Simulation summary

| Compound | Symmetry | System | Method | Ionization potential (IP) [eV] |
|---|---|---|---|---|
| Cu2CdSiS4(1 0 3) slab | I-42m, No. 121 | top layer Cu, then S, from the bulk band edges | HSE06 | 6.00 |